Computed values

* ferroelectric o-phase (Pca21) Hf0.5Zr0.5O2 (001) layer between two grounded N-terminated TiN (111) contacts, 8 cation planes thick, ordered alloy, rock-salt TiN strained to fit the film, abrupt single-domain model, polarization counted from cubic fluorite, with 1/2 O removed for each outermost cation at its top interface, polarized toward the top interface: RPBE on r2SCAN+rVV10 geometries (remark: not checked against measurements; an electrode reconstructed; an electrode reconstructed in the reference capacitor) shift of the top interface's electron barrier from the stoichiometric interface's -1.45 eV